Computed values

When an In atom (bonded to 6 O; 2.84 Å from the defect) at interstitial H (charge -1; as a hydroxyl; nearest metals In at 2.5 Å, In at 2.7 Å, In at 2.8 Å, In at 2.8 Å and In at 3.1 Å) in In-Zn-O in the amorphous phase (In:Zn at. ratio 1:1) is calculated with r²SCAN (remark: not checked against measurements; a learned potential made the glass; it may ionize in a larger cell; metals trap two of the electrons, and in HSE06 such forms are almost never as stable as charge +1; without the cell's charged background, about 0.2 eV higher per unit of positive charge; with the core hole its sign may differ), the initial-state chemical shift of the In 1s binding energy from its mean in the defect-free film is -0.02 eV and the initial-state In 1s core-level binding energy shift relative to the same atom in the defect-free structure is -0.15 eV.
When an In atom (with a share of the trapped electrons; neighbours O at 2.18, 2.19, 2.22, 2.31 and 2.49 Å; nearest metal Ga at 2.79 Å; 4.82 Å from the defect) at an O vacancy holding one H (charge -1; as H on metal; the missing O was bonded to 1 In and 2 Ga; nearest metals Ga at 1.7 Å, In at 2.0 Å, Ga at 3.0 Å, Ga at 3.5 Å and Ga at 3.5 Å) in In-Ga-O in the amorphous phase (In:Ga at. ratio 1:1) is calculated with r²SCAN (remark: not checked against measurements; a learned potential made the glass; it may ionize in a larger cell; metals trap two of the electrons, and in HSE06 such forms are almost never as stable as charge +1; includes a lasting rearrangement of the glass; without the cell's charged background, about 0.2 eV higher per unit of positive charge; with the core hole its sign may differ), the initial-state chemical shift of the In 1s binding energy from its mean in the defect-free film is 0.02 eV and the initial-state In 1s core-level binding energy shift relative to the same atom in the defect-free structure is 0.07 eV.
When an In atom (bonded to 4 O; to 5 O without the defect; 2.78 Å from the defect) at interstitial H (charge -1; as a hydroxyl; nearest metals Ga at 2.4 Å, In at 2.5 Å, In at 2.8 Å, In at 3.0 Å and In at 3.6 Å) in amorphous phase of In-Ga-Zn-O with 3:2:1 cation stoichiometry is calculated with r²SCAN (remark: not checked against measurements; a learned potential made the glass; it may ionize in a larger cell; metals trap two of the electrons, and in HSE06 such forms are almost never as stable as charge +1; without the cell's charged background, about 0.2 eV higher per unit of positive charge; with the core hole its sign may differ), the initial-state chemical shift of the In 1s binding energy from its mean in the defect-free film is 0.32 eV and the initial-state In 1s core-level binding energy shift relative to the same atom in the defect-free structure is 0.14 eV.
When an In atom (bonded to 5 O; 2.48 Å from the defect) at an O vacancy (charge +2; the missing O was bonded to 3 In and 1 Zn; nearest metals In at 2.3 Å, In at 2.5 Å, In at 2.6 Å, In at 2.8 Å and Zn at 2.9 Å) in amorphous In-Zn oxide (In:Zn = 2:1) is calculated with r²SCAN (remark: not checked against measurements; a learned potential made the glass; includes a lasting rearrangement of the glass; without the cell's charged background, about 0.2 eV higher per unit of positive charge; with the core hole its sign may differ), the initial-state chemical shift of the In 1s binding energy from its mean in the defect-free film is -0.08 eV and the initial-state In 1s core-level binding energy shift relative to the same atom in the defect-free structure is -0.33 eV.
We ran r²SCAN on an In atom (bonded to 6 O; 3.39 Å from the defect) at interstitial H (charge -1; as H on metal; nearest metals Zn at 1.7 Å, In at 1.9 Å, In at 2.3 Å, In at 3.1 Å and In at 3.4 Å) in In-Zn-O in the amorphous phase (In:Zn at. ratio 5:1) (remark: not checked against measurements; a learned potential made the glass; usually not the lowest form at this charge; without the cell's charged background, about 0.2 eV higher per unit of positive charge; with the core hole its sign may differ) and found that its initial-state chemical shift of the In 1s binding energy from its mean in the defect-free film is -0.20 eV and its initial-state In 1s core-level binding energy shift relative to the same atom in the defect-free structure is 0.00 eV.
We ran r²SCAN on an In atom (bonded to 5 O; 3.57 Å from the defect) at interstitial H (charge -1; as a hydroxyl; nearest metals Ga at 2.4 Å, In at 2.6 Å, In at 2.7 Å, In at 2.8 Å and In at 2.9 Å) in In-Ga-O in the amorphous phase (In:Ga at. ratio 3:1) (remark: not checked against measurements; a learned potential made the glass; metals trap two of the electrons, and in HSE06 such forms are almost never as stable as charge +1; includes a lasting rearrangement of the glass; without the cell's charged background, about 0.2 eV higher per unit of positive charge; with the core hole its sign may differ) and found that its initial-state chemical shift of the In 1s binding energy from its mean in the defect-free film is -0.17 eV and its initial-state In 1s core-level binding energy shift relative to the same atom in the defect-free structure is -0.15 eV.
We ran r²SCAN on an In atom (bonded to 6 O; 3.87 Å from the defect) at interstitial H (charge -1; as H on metal; nearest metals Ga at 1.6 Å, In at 2.0 Å, Zn at 3.0 Å, Ga at 3.1 Å and In at 3.5 Å) in amorphous phase of In-Ga-Zn-O with 2:3:1 cation stoichiometry (remark: not checked against measurements; a learned potential made the glass; usually not the lowest form at this charge; includes a lasting rearrangement of the glass; without the cell's charged background, about 0.2 eV higher per unit of positive charge; with the core hole its sign may differ) and found that its initial-state chemical shift of the In 1s binding energy from its mean in the defect-free film is -0.14 eV and its initial-state In 1s core-level binding energy shift relative to the same atom in the defect-free structure is -0.03 eV.
We ran r²SCAN on an In atom (bonded to 6 O; 2.99 Å from the defect) at interstitial H (charge +1; as a hydroxyl; nearest metals In at 2.5 Å, In at 2.6 Å, In at 2.7 Å, In at 2.8 Å and In at 3.0 Å) in amorphous In₂O₃ (a-In₂O₃) (remark: not checked against measurements; a learned potential made the glass; without the cell's charged background, about 0.2 eV higher per unit of positive charge; with the core hole its sign may differ) and found that its initial-state chemical shift of the In 1s binding energy from its mean in the defect-free film is 0.28 eV and its initial-state In 1s core-level binding energy shift relative to the same atom in the defect-free structure is 0.04 eV.
When an In atom (bonded to 5 O and 1 H; to 6 O without the defect; 2.06 Å from the defect) at an O vacancy holding one H (charge -1; as H on metal; the missing O was bonded to 1 In and 2 Zn; nearest metals Zn at 1.8 Å, Zn at 2.0 Å, In at 2.1 Å, In at 3.3 Å and Ga at 3.4 Å) in amorphous phase of In-Ga-Zn-O with 3:1:2 cation stoichiometry is calculated with r²SCAN (remark: not checked against measurements; a learned potential made the glass; it may ionize in a larger cell; metals trap two of the electrons, and in HSE06 such forms are almost never as stable as charge +1; without the cell's charged background, about 0.2 eV higher per unit of positive charge; with the core hole its sign may differ), the initial-state chemical shift of the In 1s binding energy from its mean in the defect-free film is 0.34 eV and the initial-state In 1s core-level binding energy shift relative to the same atom in the defect-free structure is 0.42 eV.
When an In atom (bonded to 6 O; 3.30 Å from the defect) at an O vacancy (charge +2; the missing O was bonded to 3 Ga; nearest metals Ga at 2.2 Å, Ga at 2.5 Å, Ga at 2.6 Å, Ga at 2.8 Å and Ga at 3.1 Å) in In-Ga-O in the amorphous phase (In:Ga at. ratio 2:1) is calculated with r²SCAN (remark: not checked against measurements; a learned potential made the glass; the structure isn't a minimum in HSE06; without the cell's charged background, about 0.2 eV higher per unit of positive charge; with the core hole its sign may differ), the initial-state chemical shift of the In 1s binding energy from its mean in the defect-free film is 0.08 eV and the initial-state In 1s core-level binding energy shift relative to the same atom in the defect-free structure is -0.18 eV.
We ran r²SCAN on an In atom (bonded to 5 O; 3.80 Å from the defect) at interstitial H (charge +1; as a hydroxyl; nearest metals Zn at 2.3 Å, Zn at 2.6 Å, In at 2.7 Å, Ga at 2.7 Å and Zn at 2.7 Å) in amorphous InGaZnO4 (cooled at 270 K/ps) (remark: not checked against measurements; a learned potential made the glass; without the cell's charged background, about 0.2 eV higher per unit of positive charge; with the core hole its sign may differ) and found that its initial-state chemical shift of the In 1s binding energy from its mean in the defect-free film is 0.03 eV and its initial-state In 1s core-level binding energy shift relative to the same atom in the defect-free structure is 0.22 eV.
We ran r²SCAN on an In atom (bonded to 6 O; 3.95 Å from the defect) at an O vacancy holding one H (charge +1; as H on metal; the missing O was bonded to 3 In and 1 Zn; nearest metals In at 2.1 Å, In at 2.2 Å, Zn at 2.2 Å, In at 2.4 Å and Ga at 2.9 Å) in amorphous In-Ga-Zn oxide (In:Ga:Zn = 3:1:1) (remark: not checked against measurements; a learned potential made the glass; without the cell's charged background, about 0.2 eV higher per unit of positive charge; with the core hole its sign may differ) and found that its initial-state chemical shift of the In 1s binding energy from its mean in the defect-free film is 0.09 eV and its initial-state In 1s core-level binding energy shift relative to the same atom in the defect-free structure is 0.26 eV.